First-principles data

When the (-111) surface of IrBaO₄ in #2 is calculated with r2SCAN, the surface energy is 0.47 J/m².